Calculations on Rb2Sn2O3 in R-3m with DFT (PBEsol) yield an E_form of -1.49 eV atom⁻¹. Calculations on Sc8AlInN10 in P-1, #2 with DFT (r2SCAN) (remark: doubtful: it includes the strain energy of another functional's geometry) yield an E_form of -1.86 eV atom⁻¹. With DFT (PBEsol), we obtain for the (001) surface of AgCu in P4/nmm (21.5 Å film) an electronic DOS in a window of about ±0.2 eV centered on the Fermi energy of 0.293 states/eV per atom. With PET-MAD-S 1.6 (machine-learned potential), we obtain for a V_Mg⁰ center in magnesium silver antimonide in I-4m2, #119 (24-atom supercell at +1.2% equibiaxial strain parallel to (001), pure elements as reservoirs) a defect formation enthalpy ΔH_f of 1.03 eV. With DFT (PBE), we obtain for a (0 0 1) slab of cobalt monophosphide in Pnma, #62 (film thickness 8.2 Å) a workfunction of 4.85 eV. With DFT (PBEsol), we obtain for a Se_Pb⁰ center (next to 4 Se and 2 Te) in Pb2Sn4Se3Te3 in P2/m, #10 (24-atom supercell, elemental reference states) a defect formation enthalpy ΔH_f of 1.82 eV. With DFT (PBEsol), we obtain for the (11-20) surface of HfMoN2 in P-6m2 (4.4 Å film) an electronic DOS in a window of about ±0.2 eV centered on the Fermi energy of 0.673 states/eV per atom. With DFT (PBE), we obtain for In2Te2S in Cm, #8 an electronic DOS in a window of about ±0.2 eV centered on the Fermi energy of 0.078 states/eV per atom. Calculations on ordered Si0.5Sn0.5 in Amm2, #38 with DFT (PBE) (remark: doubtful) yield an electronic DOS in a window of about ±0.2 eV centered on the Fermi energy of 0.097 states/eV per atom. With DFT (r2SCAN), we obtain for a (11-20) slab of InGaMgO4 in R3m, #160 (film thickness 5.0 Å) an EA of 3.88 eV. With PBE+D4, we obtain for the (001) surface of KNaTe in Pnma (4.7 Å film) an EA of 1.31 eV. With HSE06@PBE, we obtain for ordered Na0.75Li0.25Cl in P-43m, #215 a computed energy gap of 6.27 eV. Calculations on a (10-10) thin film of indium antimonide (around 12 angstroms thick, outermost antimony swapped out for arsenic) with DFT (PBEsol) yield an ionization potential (IP) of 4.82 eV. With PET-OMAD-S+D3(BJ) (machine-learned potential), we obtain for Ba2TiSnO6 in Fm-3m a K_0 of 166 GPa. With DFT (PBEsol), we obtain for ZnSc2O4 in R3m, #160 an E_form of -2.97 eV atom⁻¹. With DFT (PBEsol), we obtain for a (110) thin film of zinc selenide (roughly 10 angstroms thick) a computed energy gap of 1.79 eV. Calculations on an I_Se center (site 1 of 3) in a sheet of antimony selenide (16.7% I doping) with DFT (LDA) (remark: doubtful) yield a workfunction of 4.51 eV. With SCAN, we obtain for CrSi2-type tantalum digermanide an electronic DOS in a window of about ±0.4 eV centered on the Fermi energy of 0.328 states/eV per atom. With DFT (r2SCAN), we obtain for C15 HfNi2 in Fd-3m an electronic DOS in a window of about ±0.4 eV centered on the Fermi energy of 0.654 states/eV per atom. With DFT (PBEsol), we obtain for a Mn_Ti center in face-centered cubic titanium (1 out of 27) an a of 4.042 Å, an average distance from the dopant site to its 12 nearest neighbors of 2.844 Å and a per-atom volume change ΔV/V_0 of -1.121 %. With DFT (LDA), we obtain for a neutral Cu vacancy in CaCuF4 in I4/mcm (24-atom cell) (remark: doubtful: the moment doesn't fit the electron count, so bands are partly filled on this k-mesh) a cell spin magnetic moment of 1.108 μB and a largest single-site spin moment (m_max) of 0.399 μB. Calculations on a (0 1 0) slab of InGaAl2N4 in Cm, #8 (film thickness 6.4 Å) with HSE06@PBE yield an ionization potential (IP) of 6.46 eV. With DFT (PBEsol), we obtain for a (11-20) slab of Si3GeSn2 in P3m1, #156 (H-terminated 4.1 Å slab) a computed energy gap of 1.95 eV. Calculations on a (1 1 0) slab of B3 magnesium selenide (film thickness 8.4 Å) with HSE06@PBE yield an EA of 3.22 eV.